Computed values

RPBE ΔSCF on r2SCAN+rVV10 geometries run on p(2×1)-O/Mo(110) (0.5 ML, threefold hollow), C atom (bonded to 3 H and Al; one of 2 alike) of intact adsorbed AlMe2Cl, coverage 0.89 per nm² (remark: not checked against measurements; at best metastable, as a reacted form is lower) finished: C 1s core-electron binding energy shift (ΔCEBE) relative to C attached to 3 H and Al in an isolated (CH3)2AlCl molecule, once the adsorbate-free surface's work function is added = -1.54 eV
r2SCAN ΔSCF on r2SCAN+rVV10 geometries run on Ru(0001)-p(2×2)-O (θ = 1/4, hcp sites), C atom (bonded to H and 2 C; one of 5 alike) of intact adsorbed PhSH, coverage 0.99 per nm² (remark: not checked against measurements; at best metastable, as a reacted form is lower) finished: core-level C 1s binding-energy shift (relative to C bonded to H and 2 C in gaseous PhSH, 1.39 and 1.39 Å from its heavy neighbours, after adding the adsorbate-free surface's work function) = -0.78 eV, initial-state part of the C 1s shift (relative to C bonded to H and 2 C in gaseous PhSH, 1.39 and 1.39 Å from its heavy neighbours, after adding the adsorbate-free surface's work function) = 1.00 eV, final-state (screening) part of the C 1s shift (relative to C bonded to H and 2 C in gaseous PhSH, 1.39 and 1.39 Å from its heavy neighbours, after adding the adsorbate-free surface's work function) = -1.78 eV
PBEsol ΔSCF on r2SCAN geometries run on diamond cubic Si [Fd-3m], In on Si's site next to interstitial C, charge -1, atom: C with 3 Si at 1.76 to 1.78 Å, part of the defect (remark: such values missed their lab check; one k-point can split like atoms by about 0.3 eV) finished: C 1s core-level shift with respect to C_Si in the 0 charge state = -2.70 eV
PBEsol ΔSCF on r2SCAN+rVV10 geometries run on α-cristobalite SiO2(101) surface with 4.9 single silanol groups per nm², C atom (in C6H17HfN2O2; bonded to 2 H, N and C; one of 2 alike) of the adsorbed product of the step O-Hf(NEtMe)3* + H2O2 → O-Hf(NEtMe)2(OOH)* + HNEtMe (earlier: Hf(NEtMe)4 binds at O-H and loses NEtMe as HNEtMe), coverage 0.61 per nm² (remark: not checked against measurements; the product may have lower forms) finished: carbon 1s core-electron binding energy shift (ΔCEBE) from C bonded to 2 H, N and C in gaseous tetrakis(ethylmethylamino)hafnium = -0.22 eV
r2SCAN ΔSCF on r2SCAN+rVV10 geometries run on clean α-Al2O3(0001), C atom (in C4H10Ga; bonded to 3 H and C; C-C 1.53 Å) of reacted GaEt3 (split into C4H10Ga (on Al and O) and C2H5 (on Al)), coverage 0.73 per nm² (remark: not checked against measurements; other products may be lower) finished: shift in carbon 1s binding energy from that of carbon bonded to 3 H and one C in gaseous triethylgallium (TEG) = 0.64 eV, initial-state part of the C 1s shift (relative to C bonded to 3 H and C in gaseous GaEt3) = 1.75 eV, final-state (screening) part of the C 1s shift (relative to C bonded to 3 H and C in gaseous GaEt3) = -1.11 eV
r2SCAN ΔSCF on r2SCAN+rVV10 geometries run on uncovered (111) face of iridium, C atom (bonded to 3 H and N; one of 6 alike) of intact adsorbed ZrCp(NMe2)3, coverage 0.98 per nm² (remark: not checked against measurements; at best metastable, as a reacted form is lower) finished: C 1s core-electron binding energy shift ΔCEBE relative to C with 3 H and N as bonded neighbours in ZrCp(NMe2)3 vapour, after adding the work function of the surface without the adsorbate = -0.05 eV, initial-state part of the C 1s shift (relative to C bonded to 3 H and N in gaseous ZrCp(NMe2)3, after adding the adsorbate-free surface's work function) = 2.38 eV, final-state (screening) part of the C 1s shift (relative to C bonded to 3 H and N in gaseous ZrCp(NMe2)3, after adding the adsorbate-free surface's work function) = -2.43 eV
r2SCAN ΔSCF run on 4H-SiC, Ga incorporated on the Si sublattice, 4H polytype, charge -1, on the Si site with 4 C at 1.89 to 1.90 Å, atom: C with 3 Si at 1.84 to 1.85 Å and 1 Ga at 2.00 Å, 2.0 Å from the defect (remark: such values missed their lab check) finished: C 1s core-level shift relative to the same site in the perfect crystal = -0.94 eV, C 1s XPS chemical shift vs. the mean of all carbon sites in the defect-free crystal = -0.91 eV, initial-state C 1s binding-energy shift with respect to the corresponding site in the pristine crystal = -0.87 eV, final-state relaxation contribution to the C 1s BE shift from the perfect-lattice value at the same site = -0.07 eV
r2SCAN ΔSCF on r2SCAN+rVV10 geometries run on uncovered (111) face of rhodium, C atom (bonded to 3 H and C; 3.4 Å above the adsorbate-free surface's top heavy atom; one of 3 alike) of intact adsorbed Si(OEt)4, coverage 1.01 per nm² (remark: not checked against measurements; the hole is probably overscreened in this small cell) finished: core-level C 1s binding-energy shift (relative to C bonded to 3 H and C in gaseous Si(OEt)4, after adding the adsorbate-free surface's work function) = -0.12 eV, final-state (screening) part of the C 1s shift (relative to C bonded to 3 H and C in gaseous Si(OEt)4, after adding the adsorbate-free surface's work function) = -1.99 eV
RPBE ΔSCF on r2SCAN+rVV10 geometries run on bare RuAl(110), C atom (bonded to O and Mo, and to 2 Ru of the surface) of intact adsorbed Mo(CO)6, coverage 1.00 per nm² (remark: not checked against measurements; at best metastable, as a reacted form is lower) finished: chemical shift ΔE_b of the C 1s photoelectron line after adding the work function of the surface without adsorbates, taking C attached to O and Mo in gas-phase Mo hexacarbonyl as zero = -3.06 eV
PBEsol ΔSCF on r2SCAN+rVV10 geometries run on amorphous HfO2 bearing 6.7 OH groups per square nanometer, C atom (bonded to 3 H and Si; one of 3 alike) of intact adsorbed SiMe3(OMe), coverage 0.84 per nm² (remark: not checked against measurements; one small patch, and a learned potential made the glass) finished: core-level C 1s binding-energy shift (relative to C bonded to 3 H and Si in gaseous SiMe3(OMe)) = -0.86 eV
r2SCAN ΔSCF on r2SCAN+rVV10 geometries run on uncovered (111) face of platinum, C atom (in C8H10O2Ru; bonded to 2 H, C and Ru; one of 2 alike) of the adsorbed product of the step Ru(dmbd)(CO)3 → Ru(dmbd)(CO)2* + CO* (dmbd = 2,3-dimethylbutadiene), coverage 0.94 per nm² (remark: not checked against measurements; the program warned about the relaxation's electronic state; the product may have lower forms) finished: core-level C 1s binding-energy shift (relative to C bonded to 2 H, C and Ru in gaseous Ru(dmbd)(CO)3, after adding the adsorbate-free surface's work function) = -0.73 eV, initial-state part of the C 1s shift (relative to C bonded to 2 H, C and Ru in gaseous Ru(dmbd)(CO)3, after adding the adsorbate-free surface's work function) = 1.44 eV, final-state (screening) part of the C 1s shift (relative to C bonded to 2 H, C and Ru in gaseous Ru(dmbd)(CO)3, after adding the adsorbate-free surface's work function) = -2.17 eV
r2SCAN ΔSCF on r2SCAN+rVV10 geometries run on uncovered (110) face of tungsten, C atom (bonded to 2 N, and to 3 W of the surface) of intact adsorbed 1,3-dimethylimidazol-2-ylidene, coverage 0.88 per nm² (remark: not checked against measurements) finished: core-level C 1s binding-energy shift (relative to C bonded to 2 N in gaseous IMe, after adding the adsorbate-free surface's work function) = -0.23 eV, initial-state part of the C 1s shift (relative to C bonded to 2 N in gaseous IMe, after adding the adsorbate-free surface's work function) = 2.96 eV, final-state (screening) part of the C 1s shift (relative to C bonded to 2 N in gaseous IMe, after adding the adsorbate-free surface's work function) = -3.19 eV
PBEsol ΔSCF on r2SCAN+rVV10 geometries run on NH2/NH-terminated β-Si3N4(0001) with 6.0 NH2 nm⁻² and 6.0 NH nm⁻², C atom (in C7H14HfN3; bonded to H, 2 C and Hf; one of 5 alike) of the adsorbed product of the step N-Hf(C5H5)(NMe2)2* + N2H4 → N-Hf(C5H5)(NMe2)(NHNH2)* + HNMe2 (earlier: HfCp(NMe2)3 binds at N-H and loses NMe2 as HNMe2), coverage 0.67 per nm² (remark: not checked against measurements; the product may have lower forms) finished: ΔE_B(C 1s) vs. C bonded to H, 2 C and Hf in HfCp(NMe2)3(g) = -0.88 eV